{"compound": "clean InN(0001) surface with indium adatoms in a (2×2) arrangement", "system": "reaction NH3(g) → NH2* + H* (dissociative adsorption; NH2 goes to the In rest atom and H to the In adatom) at an adatom and the nearest rest atom (bare In and bare In), 1.30 nm² surface cell", "method": "r2SCAN+rVV10", "transition-state interatomic distance of the N–In bond made in the reaction [angstrom]": 2.13, "transition-state interatomic distance of the H–In bond made in the reaction [angstrom]": 2.15, "R(N-H) in the transition-state geometry, bond broken [angstrom]": 1.73, "lower limit of the transition-state imaginary frequency [cm⁻¹]": 1033}